Calculated properties

* gas-phase reaction MoOCl4 + SiH3OH → MoO(OSiH3)Cl3 + HCl, second reactant: a molecular model of a lone silanol, in its smallest model; surface modeled: silica: CCSD(T)//ωB97X-D3(BJ) (remark: not checked against measurements) molar reaction enthalpy ΔrH at T = 298 K -24.9 kJ mol⁻¹
* GeCl₄ + SiH₂Cl₂ → GeHCl₃ + SiHCl₃ (gas-phase ligand exchange): r2SCAN-D4//ωB97X-D3(BJ) (remark: not checked against measurements) molar reaction enthalpy ΔrH at T = 298 K -35.7 kJ mol⁻¹
* MoOCl₄ + AlI₃ → MoOCl₃I + AlClI₂ (gas-phase ligand exchange): ωB97M-V//ωB97X-D3(BJ) (remark: not checked against measurements) molar reaction enthalpy ΔrH at T = 298 K -10.3 kJ mol⁻¹, Gibbs free energy change for the reaction at 100 °C and 1 bar -19.6 kJ mol⁻¹, Gibbs free energy change for the reaction at 200 °C and 1 bar -22.1 kJ mol⁻¹, Gibbs free energy change for the reaction at 300 °C and 1 bar -24.7 kJ mol⁻¹, Gibbs free energy change for the reaction at 400 °C and 1 bar -27.2 kJ mol⁻¹
* gas-phase reaction Zr(N(CH3)2)3Cp → ZrH(N(CH3)2)2Cp + CH3NCH2: r2SCAN+rVV10//PBE0-D3(BJ) (remark: not checked against measurements) enthalpy change for the reaction at 298 K 185.9 kJ mol⁻¹
* gas-phase reaction Y(iPr-amd)3 + H2O → Y(OH)(iPr-amd)2 + HiPr-amd, iPr-amd: N,N'-diisopropylacetamidinato: r2SCAN-D4//PBE0-D3(BJ) (remark: not checked against measurements) ΔH(298 K) of reaction 43.9 kJ mol⁻¹
* gas-phase reaction MoOF → MoF + O: rev-vdW-DF2//PBE0-D3(BJ) (remark: not checked against measurements) enthalpy change for the reaction at 298 K 703.7 kJ mol⁻¹
* the gas-phase protolysis WH2Cp2 + HCOOH → WH(HCOO)Cp2 + H2: ωB97M-V//ωB97X-D3(BJ) (remark: this method missed its lab check on transition metals' reaction enthalpies) molar reaction enthalpy ΔrH at T = 298 K -23.8 kJ mol⁻¹, Gibbs free energy change for the reaction at 100 °C and 1 bar -4.7 kJ mol⁻¹, Gibbs free energy change for the reaction at 200 °C and 1 bar 0.4 kJ mol⁻¹, Gibbs free energy change for the reaction at 300 °C and 1 bar 5.2 kJ mol⁻¹, Gibbs free energy change for the reaction at 400 °C and 1 bar 9.8 kJ mol⁻¹
* HfI₄ + Al(CH₃)₂Cl → HfClI₃ + Al(CH₃)₂I (gas-phase ligand exchange): PW6B95-D3(BJ)//ωB97X-D3(BJ) (remark: not checked against measurements) molar reaction enthalpy ΔrH at T = 298 K 0.0 kJ mol⁻¹
* gas-phase reaction Ti(iPr)4 → TiH(iPr)3 + propene: r2SCAN-D4//PBE0-D3(BJ) (remark: not checked against measurements) ΔH(298 K) of reaction 121.9 kJ mol⁻¹
* the gas-phase protolysis BCl3 + HI → BCl2I + HCl: CCSD(T)//ωB97X-D3(BJ) molar reaction enthalpy ΔrH at T = 298 K 23.6 kJ mol⁻¹
* gas-phase reaction TeEt2 + H2O → TeEt(OH) + C2H6: CCSD(T)//PBE0-D3(BJ) (remark: not checked against measurements) ΔH(298 K) of reaction 28.5 kJ mol⁻¹
* the gas-phase reaction Ga(iBu)3 → GaH(iBu)2 + Me2C=CH2: ωB97M(2)//PBE0-D3(BJ) (remark: not checked against measurements) ΔH(298 K) of reaction 100.1 kJ mol⁻¹
* gas-phase ligand exchange Si(CH3)3(N(CH3)2) + SiH2Cl2 → SiCl(CH3)3 + SiH2ClN(CH3)2: ωB97M-V//ωB97X-D3(BJ) (remark: not checked against measurements) molar reaction enthalpy ΔrH at T = 298 K -35.4 kJ mol⁻¹, Gibbs free energy change for the reaction at 100 °C and 1 bar -34.3 kJ mol⁻¹, Gibbs free energy change for the reaction at 200 °C and 1 bar -34.0 kJ mol⁻¹, Gibbs free energy change for the reaction at 300 °C and 1 bar -33.8 kJ mol⁻¹, Gibbs free energy change for the reaction at 400 °C and 1 bar -33.5 kJ mol⁻¹
* the gas-phase reaction Hf(OMe)3(OiPr) → HfH(OMe)3 + Me2CO: PBE0-D3(BJ) (remark: not checked against measurements) ΔH(298 K) of reaction 211.5 kJ mol⁻¹, ΔS_rxn at 298 K and 1 bar 167 J/(mol K)
* gas-phase reaction Cd(OiPr)2 → Cd(OH)(OiPr) + propene: PBE0-D3(BJ) (remark: not checked against measurements) ΔH(298 K) of reaction 70.0 kJ mol⁻¹, ΔS_rxn at 298 K and 1 bar 192 J/(mol K)
* gas-phase reaction TiMe4 + NH3 → TiMe3(NH2) + CH4: CCSD(T)//PBE0-D3(BJ) (remark: not checked against measurements) ΔH(298 K) of reaction -115.7 kJ mol⁻¹